First-principles data

When Li2BiSbSe4 (No. 10) is calculated with PBEsol+D3(BJ), the theoretical bandgap is 0.7 eV.
When Rh5Ge3 (Cmmm) is calculated with DFT (PBEsol), the Debye temperature from elastic constants is 402.8 K.
We ran MACE-MPA-0 (machine-learned potential) on Mg2Zn3Te5 (I-4m2) and found that its average volume per atom is 32 Å^3/atom.
When NaLi2AgI4 (No. 121) is calculated with DFT (PBEsol), the ΔE_f is -1.1 eV/atom.
When NbZrS2Te2 (No. 8) is calculated with rVV10, the average volume per atom is 26 Å^3/atom.
We ran SevenNet-0 (machine-learned potential) on Mo3B2 (No. 127) and found that its ΔE_f is -0.5 eV/atom.
When PtAg3 (No. 221) (biaxially strained by +2% in the (111) plane) is calculated with hybrid DFT (HSE06), the DOS within ~0.2 eV of E_F is 0.243 states/eV per atom, the energy difference ΔE with respect to the unstrained lattice is 7.556 meV atom⁻¹ and the mean in-plane stress (negative in compression) is 3.594 GPa.
When Al5N2As2Sb (No. 160) is calculated with PET-OMAD-S (machine-learned potential), the ΔE_f is -0.3 eV/atom.